First-principles data

r2SCAN+rVV10 gives a free-standing HfO2 slab (parent phase: polar orthorhombic Pca21, orientation: (101), cation layers: 8) (polar axis [001], F-substituted surfaces, 1 O per 36 Å² on each face exchanged for 2 F apiece) (remark: not checked against measurements; it may have no barrier to the lower form; only metastable; the k-mesh can miss a band edge) an ionisation energy (polarization's positive face) of 6.37 eV, an ionisation energy (polarization's negative face) of 8.72 eV, an electron affinity (polarization's positive face) of 3.00 eV, an electron affinity (polarization's negative face) of 5.35 eV and a calculated band gap (counting any surface states) of 3.37 eV.
r2SCAN+rVV10 predicts that a free-standing (110) slab of tetragonal (P42/nmc) ZrO2 with 6 cation layers (indexed with a = 3.6 Å, b = 3.6 Å, c = 5.2 Å, clean (1×2) slab, symmetry fixed) (remark: the same calculation in HSE06 missed its lab check; keeps its phase only while its symmetry is held; the k-mesh can miss a band edge) has an ionisation energy (from the bulk band edge, mean of both faces) of 8.40 eV.
one-shot HSE06 on r2SCAN+rVV10 orbitals and geometries predicts that a free-standing (110) slab of tetragonal (P42/nmc) Hf0.5Zr0.5O2 with 4 cation layers (bare surfaces, symmetry constraints applied, alternating planes of hafnium and zirconium, indices for lattice parameters 3.6, 3.6 and 5.2 Å) (remark: not checked against measurements; keeps its phase only while its symmetry is held; the k-mesh can miss a band edge) has an ionisation energy (mean of both faces) of 8.16 eV, an electron affinity (mean of both faces) of 3.42 eV and a calculated band gap (counting any surface states) of 4.74 eV.